At the ωB97X-D3(BJ) level, gaseous SiHF2SiHI2 shows a μ of 0.84 D.

According to rev-vdW-DF2, gaseous MnSn(CO)5Cl3 (from the crystal with space group P21/c, 8 formula units per primitive cell) has a μ of 4.86 D, an average tin–chlorine bond length of 2.355 angstrom, an average manganese–carbon bond length of 1.842 angstrom and an average manganese–tin bond length of 2.619 angstrom.

At the ωB97X-D3(BJ) level, gaseous IrH(C2H4)CpBr shows a μ of 5.75 D.

According to ωB97X-D3(BJ), gaseous PtH(CH3)2Br(CO) (remark: a species has a lower, rearranged form) has a μ of 4.58 D.

According to ωB97X-D3(BJ), gaseous Re(SiClF2)Cl4 has a μ of 1.34 D.

According to ωB97X-D3(BJ), gaseous Sc(CH3NC(CH3)NCH2)(Me-amd)2 (Me-amd: N,N'-dimethylacetamidinate) has a μ of 0.23 D.

At the ωB97X-D3(BJ) level, gaseous MoF4I2 shows a μ of 0.00 D.

At the scalar-relativistic r2SCAN level, the Hf + Hg system (two neutral atoms in free space) (μ < 0 if Hg is δ−, lowest-energy electronic solution found) shows an electric dipole moment at an internuclear distance of 1.6 Å of -3.63 D, an electric dipole moment at an internuclear distance of 1.8 Å of -3.20 D, an electric dipole moment at an internuclear distance of 2 Å of -2.53 D, an electric dipole moment at an internuclear distance of 2.2 Å of -0.59 D, an electric dipole moment at an internuclear distance of 2.4 Å of -0.38 D and an electric dipole moment at an internuclear distance of 2.6 Å of -0.28 D.

According to rev-vdW-DF2, gaseous Fe(C17H31Si)2 (C17H31Si has SMILES CC(C)[Si]([C-]1C=CC(C)(C)C=C1)(C(C)C)C(C)C) (from the crystal with space group P-1, 2 formula units per primitive cell) has a μ of 0.37 D and an average iron–carbon bond length of 2.085 angstrom.

According to ωB97X-D3(BJ), gaseous VO(NH2NH)Cl2 has a μ of 6.15 D.

At the ωB97X-D3(BJ) level, gaseous NbH(CO)4 shows a μ of 4.78 D.

At the ωB97M-V without VV10//ωB97X-D3(BJ) level, gaseous ScCl2(NMe2) (name: dichloro(dimethylamido)scandium) shows a dipole moment μ of 3.22 D.